Computed values

crystal & space group & system & method & energy relative to the P63/m structure [meV/atom] \\
\hline
β-Si$_{3}$N$_{4}$ & - & started as P63 & DFT (PBEsol) & 0.00 \\
Ge$_{3}$N$_{4}$ & I-43d & - & DFT (PBE) & 58.36 \\